AM05 run on indium monophosphide, thin (110)-oriented layer, around 8 angstroms thick, outermost indium swapped out for yttrium finished: E_vac − E_CBM = 3.75 eV
HSE06@PBE run on CaCd₂As₂ (P3̄m1), (112̄0)-oriented surface, t_film = 6.7 Å finished: E_vac − E_CBM = 4.01 eV
DFT (PBE) run on AgO4I (I-42m), (110) surface, 3.7 Å film finished: E_vac − E_CBM = 6.10 eV
DFT (PBEsol) run on ordered Ge₀.₅SiSn₀.₅C (P3m1), (112̄0)-oriented surface, t_film = 5.2 Å finished: E_vac − E_CBM = 4.49 eV